First-principles data

At the r²SCAN+rVV10 level, CsAcO<sub>2</sub>(10-17) (space group R-3m) shows a surface energy γ of 0.6 J/m2.

At the DFT-r2SCAN level, Hf<sub>3</sub>Pt<sub>3</sub>CuInSn<sub>2</sub>(010) (space group Imm2) shows a surface energy γ of 1.7 J/m2.

At the DFT-PBEsol level, Ti<sub>2</sub>Ir<sub>3</sub>Ga(310) (space group C2/m) shows a surface energy γ of 2.0 J/m2.

At the DFT-r2SCAN level, NiPt(331) (space group Fd-3m) shows a surface energy γ of 2.0 J/m2.

According to DFT-r2SCAN, Ti<sub>3</sub>BO(121) (space group Pmn2<sub>1</sub>) has a surface energy γ of 2.5 J/m2.

At the r²SCAN+rVV10 level, Rb<sub>7</sub>SrCe<sub>3</sub>GdS<sub>12</sub>(131) (space group P2) (remark: may be polar) shows a surface energy γ of 0.5 J/m2.

According to DFT-r2SCAN, Ir<sub>5</sub>Si<sub>4</sub>(110) (space group P-1) has a surface energy γ of 1.8 J/m2.

According to DFT-r2SCAN, MgCoAlO<sub>4</sub>(001) (space group P4<sub>1</sub>22) (nonmagnetic calculation) (remark: may be polar) has a surface energy γ of 2.2 J/m2.

According to DFT-r2SCAN, the (110) surface of MnFeCo2 (space group P4/mmm) has a surface energy γ of 2.5 J/m2.

According to DFT-r2SCAN, the (211) surface of Mg3ZnSe4 (space group P-43m) has a surface energy γ of 0.7 J/m2.

According to DFT-r2SCAN, Sr<sub>15</sub>PdSn<sub>8</sub>O<sub>32</sub>(110) (space group Pm) (remark: may be polar) has a surface energy γ of 1.1 J/m2.

According to DFT-PBEsol, Cu<sub>2</sub>Be<sub>3</sub>B(11-23) (space group R-3m) has a surface energy γ of 2.0 J/m2.

At the r²SCAN+rVV10 level, Ca<sub>5</sub>As<sub>3</sub>(0001) (space group P6<sub>3</sub>/mcm) shows a surface energy γ of 0.8 J/m2.

According to r²SCAN+rVV10, CsY<sub>2</sub>Te<sub>3</sub>(01-12) (space group P-3m1) has a surface energy γ of 0.4 J/m2.

At the DFT-r2SCAN level, the (11-3) surface of LiLa2SbO6 (space group P21/c) shows a surface energy γ of 1.1 J/m2.

At the DFT-r2SCAN level, Mn<sub>2</sub>SnO<sub>6</sub>(310) (space group Pbcn) shows a surface energy γ of 1.3 J/m2.

At the DFT-r2SCAN level, TaNbC(01-12) (space group P3m1) shows a surface energy γ of 2.9 J/m2.

At the DFT-r2SCAN level, the (112) surface of Re5B2P (space group I4/mcm) shows a surface energy γ of 2.4 J/m2.

According to DFT-r2SCAN, the (100) surface of ZrGeO4 (space group I41/amd) has a surface energy γ of 1.0 J/m2.

At the DFT-r2SCAN level, Na<sub>2</sub>DyTcO<sub>6</sub>(10-1) (space group P2<sub>1</sub>/c) shows a surface energy γ of 0.9 J/m2.

At the DFT-r2SCAN level, TiV<sub>47</sub>Ga<sub>15</sub>BC<sub>16</sub>(101) (space group P1) shows a surface energy γ of 2.3 J/m2.

According to DFT-r2SCAN, Ru<sub>14</sub>B<sub>9</sub>(10-10) (space group P-6) has a surface energy γ of 3.1 J/m2.

According to DFT-r2SCAN, Ba<sub>3</sub>GaN<sub>3</sub>(010) (space group Cmcm) (alternative termination) has a surface energy γ of 0.4 J/m2.

According to r²SCAN+rVV10, MgBeF<sub>4</sub>(111) (space group Cmcm) has a surface energy γ of 0.7 J/m2.

According to DFT-r2SCAN, CaHf<sub>4</sub>N<sub>6</sub>(001) (space group P2/m) (remark: may be polar) has a surface energy γ of 2.1 J/m2.

According to DFT-r2SCAN, ScNi<sub>3</sub>(01-18) (space group R-3m) has a surface energy γ of 2.1 J/m2.

At the r²SCAN+rVV10 level, Li<sub>2</sub>C<sub>5</sub>O<sub>5</sub>·2H<sub>2</sub>O(10-1) (space group C2/c) shows a surface energy γ of 0.3 J/m2.

At the r²SCAN+rVV10 level, NaCu<sub>2</sub>AsS<sub>4</sub>(213) (space group I-42m) (remark: may be polar) shows a surface energy γ of 0.5 J/m2.

According to DFT-r2SCAN, the (0001) surface of Zr30BeIn4CBi18 (space group P-31m) has a surface energy γ of 1.0 J/m2.

According to DFT-r2SCAN, VRe<sub>2</sub>N<sub>2</sub>(10-10) (space group P6<sub>3</sub>/mmc) has a surface energy γ of 3.1 J/m2.

At the DFT-r2SCAN level, ordered Ga<sub>0.125</sub>Al<sub>0.875</sub>N(023) (space group Cm) shows a surface energy γ of 2.4 J/m2.

At the DFT-r2SCAN level, the (10-14) surface of La7Al8ThO24 (space group R32) shows a surface energy γ of 1.6 J/m2.